orthorhombic TaMo₃Ni₂Co₂ in Fmm2, no. 42, on the lattice of TaMo3Rh2Co2 by HSE12s => calculated VBM–CBM gap 0.0 eV
orthorhombic NbW₅Mo in Fmm2, no. 42 by DFT (PBEsol) => calculated VBM–CBM gap 0.0 eV
LuGa2Al4P7 in Imm2 by hybrid DFT (HSE06) => calculated VBM–CBM gap 1.8 eV
rhombohedral B₂PAs in R3m, no. 160, +2.4% biaxial strain in the (10-10) plane by evGW@r2SCAN => calculated VBM–CBM gap 1.5 eV
CsOsF6 in R-3m by DFT-LDA => calculated VBM–CBM gap 0.9 eV
trigonal TiSn₃S₈ in P3m1, no. 156, +1% uniaxial strain along [1-100] by rev-vdW-DF2 => calculated VBM–CBM gap 0.5 eV
C4H12Sb10S8 in P-1, at 2 GPa by r2SCANh (remark: doubtful: differences from other cells or methods may come from unequal k-meshes, smearings or other settings) => calculated VBM–CBM gap 1.4 eV
rhombohedral Al₆C₃N₂ in R-3m, no. 166, +1% uniaxial strain along [1-100], other dimensions held by hybrid DFT (HSE06) => calculated VBM–CBM gap 0.3 eV
tetragonal Cu₅AgP in P4/mmm, no. 123 by revTPSS => calculated VBM–CBM gap 0.0 eV
tetragonal LuFeGa₅ in P4/mmm, no. 123 by PBEsol+SOC => calculated VBM–CBM gap 0.0 eV
monoclinic Mg₃CrN₄ in C2/m, no. 12 by hybrid DFT (HSE06) => calculated VBM–CBM gap 2.3 eV
monoclinic MgCd₂Te₃ in Cm, no. 8, on the lattice of MgZn2Te3 by HSEsol => calculated VBM–CBM gap 2.5 eV
triclinic C₆H₁₄P₄O₄Te₂ in P-1, no. 2 by rVV10 => calculated VBM–CBM gap 0.5 eV
tetragonal ZrNbGe in P4/nmm, no. 129 by DFT (PBEsol) => calculated VBM–CBM gap 0.0 eV
trigonal Ga₅AlAs₄Sb₂ in P3m1, no. 156, +2.4% biaxial strain in the (0001) plane by r2SCAN0 => calculated VBM–CBM gap 0.9 eV
Zr2TiS6 in P-31m by rev-vdW-DF2 => calculated VBM–CBM gap 0.4 eV
rhombohedral GaBN₂ in R3m, no. 160 by GW (G0W0@HSE06) => calculated VBM–CBM gap 4.6 eV
tetragonal Ba₂FeIr₄Ge₃ in P-4m2, no. 115 by v2-sregTM => calculated VBM–CBM gap 0.0 eV
orthorhombic VB in Pnma, no. 62, on the lattice of MnB by PBEsol+DMFT => calculated VBM–CBM gap 0.0 eV [experimental value: unstrained VB (Cmcm): band gap 0 eV (metallic, no gap)]
NaLaTi2O6 in P4/mmm, +2% biaxial strain in the (100) plane by r2SCAN+rVV10 => calculated VBM–CBM gap 2.3 eV
rhombohedral TlGaF₆ in R-3, no. 148, +1.5% biaxial strain in the (0001) plane by optB88-vdW => calculated VBM–CBM gap 2.8 eV
rhombohedral Mg₂LaTaO₆ in R-3, no. 148, +2% uniaxial strain along [11-20] by hybrid DFT (HSE06) => calculated VBM–CBM gap 5.8 eV
rhombohedral ordered K₀.₅Li₀.₅NbO₃ in R3, no. 146 by DD-r2SCANH => calculated VBM–CBM gap 6.9 eV
orthorhombic SnH₃Cl in Cmc2₁, no. 36 by HSE06+D3 => calculated VBM–CBM gap 5.7 eV